{"compound": "amorphous W48Si12N40", "system": "melt-quenched", "method": "DFT (PBEsol)", "remark": "a learned potential made the glass", "density of states at the Fermi level [states/(eV atom)]": 0.40}
{"compound": "ZrAl", "space_group": "Cmcm", "system": "jump of one host Al atom into a neighboring Al vacancy, 3.37 Å jump with fractional vector 1, 0, 0", "method": "DFT (PBEsol)", "remark": "not checked against measurements; not relaxed in its magnetic state", "energy barrier Eb [eV]": 1.93}
{"compound": "the reaction CH3CH(CH3)NCHC* → CH3C(CH3)NCHC* + H* on Si-terminated CoSi2(111)", "method": "optB88-vdW//rev-vdW-DF2", "remark": "the same calculation in rev-vdW-DF2 missed its lab check", "barrier height from the adsorbed reactant to the transition state [eV]": 1.32}
{"compound": "NiSi", "space_group": "Pnma", "system": "Co migration by the vacancy mechanism, on Si's site, paired with a vacancy of Si, axes b < a < c", "method": "optB86b-vdW on r2SCAN geometries", "remark": "not checked against measurements", "binding energy of the solute–vacancy pair (positive values mean binding) [eV]": -0.18}
{"compound": "elementary step SiCl2I2* + * → SiCl2I* + I* on tetragonal WSi2(112) with Si termination", "method": "harmonic transition-state theory on rev-vdW-DF2", "remark": "this method missed its lab check on barriers", "log10 of the reverse rate constant in s⁻¹ at 300 °C, per site at unit coverages": 6.7, "log10 of the reactive sticking coefficient at 300 °C": 0.0}
{"compound": "gas-phase DEA pathway of B(SiH3)2 with B(SiH3)⁻ as the ionic fragment and SiH3 as the neutral fragment", "method": "ωB97M-V//ωB97X-D3(BJ)", "remark": "not checked against measurements", "thermodynamic threshold energy at 0 K [eV]": 2.39}
{"compound": "wurtzite cadmium monosulfide", "system": "point defect Ta_Cd", "method": "r2SCAN+rVV10 with HSE06 band edges", "remark": "an unsure finite-size correction; such peaks were too low in GaN", "luminescence peak if a centre of charge +3 captures an electron radiatively [eV]": 0.93}
{"compound": "cobalt monosilicide", "space_group": "#198", "system": "off-center S_Co", "method": "r2SCAN + defect scattering theory", "remark": "not checked against measurements; only the initial slope, as a whole at.% may add far less; may not be converged with the cell's size", "specific residual resistivity (dilute limit) [μΩ cm per at.%]": 1410}
{"compound": "hafnium zirconate", "space_group": "#7", "system": "point defect Ga_Hf, polar orthorhombic phase, Hf and Zr in alternate (001) planes, charge -2, spin 1/2, about C1 symmetry, nucleus: O with 1 Hf at 2.01 Å, 1 Zr at 2.10 Å and 1 Ga at 2.12 Å, 2.12 Å from the atom with the most spin", "method": "HSE06 hybrid DFT", "remark": "this charge is never the stable one", "net p-electron spin within the atom's projector augmented-wave sphere [electrons]": 0.028}
{"compound": "BGe3Nb5", "space_group": "#193", "system": "r²SCAN geometry", "method": "PBEsol + Boltzmann transport with a constant relaxation time", "remark": "the same calculation in r2SCAN missed its lab check on Hall coefficients for a constant mean free path; a component's sign depends on the scattering that is assumed", "ordinary Hall coefficient for B ∥ a and ωcτ ≪ 1 at 295 K (RH < 0 for electrons) [×10⁻¹⁰ m³/C]": -5.33, "low-field ordinary Hall coefficient RH at 295 K for B ∥ c [×10⁻¹⁰ m³/C]": -0.924, "orientation-averaged normal Hall coefficient at 295 K (low field, negative for n-type conduction) [×10⁻¹⁰ m³/C]": -3.86}
{"compound": "gas-phase reaction Cu(Me-amd)2 + H2O → Cu(OH)(Me-amd) + HMe-amd", "system": "Me-amd: N,N'-dimethylacetamidinato", "method": "transition-state theory on ωB97M(2)//PBE0-D3(BJ)", "remark": "not checked against measurements; the saddle lies below the separated products; the reactants first form a complex; the barrier from the reactants' complex may be much higher", "common logarithm of the pseudo-unimolecular rate constant in s⁻¹ at 200 °C with the co-reactant at 100 Pa": 1.8, "common logarithm of the pseudo-unimolecular rate constant in s⁻¹ at 300 °C with the co-reactant at 100 Pa": 1.9, "common logarithm of the pseudo-unimolecular rate constant in s⁻¹ at 400 °C with the co-reactant at 100 Pa": 2.0}
{"compound": "glassy TiO2", "system": "reaction Ti-O + HF → Ti-F + H-O of one molecule with one Ti-O bond, one bond selected for low E_product, r = 1.79 Å, θ(Ti–O–Ti) = 138°, nearest neighbors of attacked Ti: 5 O, of leaving O: 2 Ti", "method": "rev-vdW-DF2 on r2SCAN+rVV10 geometries", "remark": "not checked against measurements; a learned potential made the glass; other bonds change too; the search is unsure in glasses with a metal", "initial-state energy (molecule next to the bond) referenced to the free gas and the bare glass [eV]": -0.22}
{"compound": "amorphous In-Ga-O with In:Ga = 3:1", "system": "H atom (neighbours Ga at 1.66 Å (which has 3 O), In at 1.96 Å (5 O); nearest O at 2.71 and 2.72 Å) at an O vacancy holding one H (charge 0; as H on metal; the missing O was bonded to 2 In and 2 Ga; nearest metals Ga at 2.0 Å, In at 2.3 Å, Ga at 2.4 Å, In at 2.4 Å and Ga at 3.4 Å)", "method": "HSE06 on r2SCAN geometries", "remark": "not checked against measurements; a learned potential made the glass; it may ionize in a larger cell; this form is never the stable one in HSE06", "isotropic ¹H HFCC [MHz]": 1.8, "¹H A-tensor principal value (smallest by absolute value) [MHz]": 1.0, "¹H hyperfine coupling tensor principal component (intermediate in magnitude) [MHz]": 1.2, "¹H HFCC (largest-magnitude principal component) [MHz]": 3.1}
{"compound": "Ni3Si", "space_group": "Pm-3m", "method": "r2SCAN + Boltzmann transport with electron-phonon scattering", "remark": "this method missed its lab check on Hall coefficients for a constant mean free path", "295 K ordinary Hall coeff. (low field, − for electrons, + for holes) [×10⁻¹⁰ m³/C]": -8.66, "295 K carrier Hall mobility (phonon scattering only) [cm²/(V s)]": 25}
{"compound": "monoclinic hafnium(IV) oxide", "space_group": "#14", "system": "point defect Fe_Hf, total spin moment of 5 μB in the +1 charge state and 4 μB in the 0 charge state", "method": "HISS", "remark": "the spin is unsure; a lower electronic state was found; the host also self-traps holes; such barriers missed their lab check, and real ones can be far lower", "ΔEb for hole capture, q = 0 (classical, from potential energy curves along the configuration coordinate) [eV]": 0.01, "Marcus barrier for valence-band hole capture by the 0 charge state [eV]": 0.01}
{"compound": "interstitial H near the a-Al2O3/a-InGa3Zn2O8 interface", "system": "depth of 3.0 Å in amorphous InGa3Zn2O8 from interface 2, 1 O neighbor(s) in charge state +1, 1 Ga and 1 In neighbor(s) in charge state -1, EF = E_VBM of a-InGa3Zn2O8, referenced to molecular H2", "method": "r2SCAN meta-GGA", "remark": "one site in one model; not converged with the cell's size; not checked against measurements", "E_form(q = -1) [eV]": 3.44}